Simulation summary

formula	space group	system	theory	remark	result
IrNi	I41/amd, #141	-	PBEsol+DMFT	-	maximum long-time d-shell magnetic moment in the paramagnetic phase 0.104 Bohr magnetons; maximum instantaneous local moment of a d shell 1.054 Bohr magnetons; m*/m_band 1.276
Mg6MnAs2	P-62m, #189	uniaxial [0001] strain of -1.5%	PBEsol+DMFT	-	maximum long-time d-shell magnetic moment in the paramagnetic phase 3.109 Bohr magnetons; maximum instantaneous local moment of a d shell 3.235 Bohr magnetons
CoGa2Al6	P-62m, #189	-	PBEsol+DMFT	-	maximum long-time d-shell magnetic moment in the paramagnetic phase 0.065 Bohr magnetons; maximum instantaneous local moment of a d shell 1.291 Bohr magnetons; m*/m_band 1.049
PdRuF6	R-3	-	PBEsol+DMFT	-	maximum long-time d-shell magnetic moment in the paramagnetic phase 1.876 Bohr magnetons; maximum instantaneous local moment of a d shell 2.083 Bohr magnetons
BaFe2As4O14	C2/c, #15	-	PBEsol+DMFT	not the ground state	maximum long-time d-shell magnetic moment in the paramagnetic phase 4.722 Bohr magnetons; maximum instantaneous local moment of a d shell 4.749 Bohr magnetons
CoSe	P42/mmc	-	PBEsol+DMFT	-	maximum long-time d-shell magnetic moment in the paramagnetic phase 0.980 Bohr magnetons; maximum instantaneous local moment of a d shell 1.634 Bohr magnetons; m*/m_band 2.941
LaFe2Zn2C	P4/mmm	on the lattice of LaRu2Zn2C	PBEsol+DMFT	-	maximum long-time d-shell magnetic moment in the paramagnetic phase 1.196 Bohr magnetons; maximum instantaneous local moment of a d shell 2.085 Bohr magnetons; m*/m_band 2.336
YVSe4	I41/a, #88	-	PBEsol+DMFT	-	maximum long-time d-shell magnetic moment in the paramagnetic phase 0.091 Bohr magnetons; maximum instantaneous local moment of a d shell 1.779 Bohr magnetons
Mn3Fe3PtNi	P4mm	-	PBEsol+DMFT	-	maximum long-time d-shell magnetic moment in the paramagnetic phase 3.562 Bohr magnetons; maximum instantaneous local moment of a d shell 3.721 Bohr magnetons
YRu2Li3	P6/mmm, #191	-	PBEsol+DMFT	-	maximum long-time d-shell magnetic moment in the paramagnetic phase 0.284 Bohr magnetons; maximum instantaneous local moment of a d shell 1.488 Bohr magnetons; m*/m_band 1.315
MnCo3Ga2	P-3m1	at 1.5 GPa	PBEsol+DMFT	-	maximum long-time d-shell magnetic moment in the paramagnetic phase 3.350 Bohr magnetons; maximum instantaneous local moment of a d shell 3.548 Bohr magnetons
Mg2CoAs2O8	P-1, #2	-	PBEsol+DMFT	-	maximum long-time d-shell magnetic moment in the paramagnetic phase 2.888 Bohr magnetons; maximum instantaneous local moment of a d shell 2.913 Bohr magnetons
TaCo2Al	Fm-3m, #225	-	PBEsol+DMFT	-	maximum long-time d-shell magnetic moment in the paramagnetic phase 0.474 Bohr magnetons; maximum instantaneous local moment of a d shell 1.448 Bohr magnetons; m*/m_band 1.845
Ta2W3TiC6	P4mm	-	PBEsol+DMFT	-	maximum long-time d-shell magnetic moment in the paramagnetic phase 0.054 Bohr magnetons; maximum instantaneous local moment of a d shell 1.513 Bohr magnetons; m*/m_band 1.012
FeAlSn	I4mm	on the lattice of FeAlGe	PBEsol+DMFT	-	maximum long-time d-shell magnetic moment in the paramagnetic phase 0.610 Bohr magnetons; maximum instantaneous local moment of a d shell 1.664 Bohr magnetons; m*/m_band 2.298
MoMnIr6	P-6m2, #187	-	PBEsol+DMFT	not the ground state	maximum long-time d-shell magnetic moment in the paramagnetic phase 2.430 Bohr magnetons; maximum instantaneous local moment of a d shell 3.016 Bohr magnetons
Ti4PtGa	I422, #97	same cell size and shape as Zr4PtGa	PBEsol+DMFT	-	maximum long-time d-shell magnetic moment in the paramagnetic phase 0.451 Bohr magnetons; maximum instantaneous local moment of a d shell 1.714 Bohr magnetons; m*/m_band 1.378
cobalt phosphoselenide	P21/c, #14	-	PBEsol+DMFT	-	maximum long-time d-shell magnetic moment in the paramagnetic phase 0.000 Bohr magnetons; maximum instantaneous local moment of a d shell 1.310 Bohr magnetons
BiMnF6	R-3, #148	same cell size and shape as BiRuF6	PBEsol+DMFT	-	maximum long-time d-shell magnetic moment in the paramagnetic phase 3.909 Bohr magnetons; maximum instantaneous local moment of a d shell 3.955 Bohr magnetons
KVS2O8	C2/m, #12	-	PBEsol+DMFT	-	maximum long-time d-shell magnetic moment in the paramagnetic phase 1.969 Bohr magnetons; maximum instantaneous local moment of a d shell 2.151 Bohr magnetons
Fe2Ru9Cu	P4/mmm, #123	-	PBEsol+DMFT	-	maximum long-time d-shell magnetic moment in the paramagnetic phase 0.649 Bohr magnetons; maximum instantaneous local moment of a d shell 1.993 Bohr magnetons; m*/m_band 1.403
CrAlF6	Fm-3m	on the lattice of MoAlF6	PBEsol+DMFT	-	maximum long-time d-shell magnetic moment in the paramagnetic phase 2.963 Bohr magnetons; maximum instantaneous local moment of a d shell 3.036 Bohr magnetons
VPd3	P63/mmc, #194	biaxial ε∥ = +0.75%, (0001) plane	PBEsol+DMFT	-	maximum long-time d-shell magnetic moment in the paramagnetic phase 1.371 Bohr magnetons; maximum instantaneous local moment of a d shell 2.300 Bohr magnetons; m*/m_band 2.187
CrCo	Pnma, #62	-	PBEsol+DMFT	-	maximum long-time d-shell magnetic moment in the paramagnetic phase 0.410 Bohr magnetons; maximum instantaneous local moment of a d shell 2.074 Bohr magnetons; m*/m_band 1.437
D019 Fe3Ga	P63/mmc	-1% biaxial strain in the (0001) plane	PBEsol+DMFT	-	maximum long-time d-shell magnetic moment in the paramagnetic phase 1.416 Bohr magnetons; maximum instantaneous local moment of a d shell 2.158 Bohr magnetons; m*/m_band 3.601
Y3CoZn2	P4/mmm	-	PBEsol+DMFT	-	maximum long-time d-shell magnetic moment in the paramagnetic phase 0.499 Bohr magnetons; maximum instantaneous local moment of a d shell 1.509 Bohr magnetons; m*/m_band 1.471
Ba2MgRhO6	Fm-3m, #225	-	PBEsol+DMFT	not the ground state	maximum long-time d-shell magnetic moment in the paramagnetic phase 1.562 Bohr magnetons; maximum instantaneous local moment of a d shell 2.079 Bohr magnetons
HfTiVSe6	Cm	+3% uniaxial strain along [010], other dimensions held	PBEsol+DMFT	-	maximum long-time d-shell magnetic moment in the paramagnetic phase 1.300 Bohr magnetons; maximum instantaneous local moment of a d shell 2.075 Bohr magnetons; m*/m_band 2.020
TiMnFe2Ir2Al2	Fmm2, #42	-	PBEsol+DMFT	-	maximum long-time d-shell magnetic moment in the paramagnetic phase 3.072 Bohr magnetons; maximum instantaneous local moment of a d shell 3.339 Bohr magnetons
Mo4AuGeC2	P-6m2, #187	uniaxial [11-20] strain of -2.4%	PBEsol+DMFT	-	maximum long-time d-shell magnetic moment in the paramagnetic phase 0.134 Bohr magnetons; maximum instantaneous local moment of a d shell 1.757 Bohr magnetons; m*/m_band 1.102
SrLa2Pd9	R-3m	at 8 GPa	PBEsol+DMFT	-	maximum long-time d-shell magnetic moment in the paramagnetic phase 0.019 Bohr magnetons; maximum instantaneous local moment of a d shell 0.703 Bohr magnetons; m*/m_band 1.017
MnPb4	Fmmm, #69	biaxial ε∥ = -1%, (001) plane	PBEsol+DMFT	not the ground state	maximum long-time d-shell magnetic moment in the paramagnetic phase 3.499 Bohr magnetons; maximum instantaneous local moment of a d shell 3.638 Bohr magnetons